Simulation summary

| compound | functional | remark | formation energy when neutral (from F2 gas and solid Se) [eV] |
|---|---|---|---|
| substitutional F on the Se sublattice next to an adjacent V_Se in the same Se sublayer of unsupported monolayer 2H-WSe$_2$ | HSE06 | the same atoms are lower as another defect; not checked against measurements | 2.62 |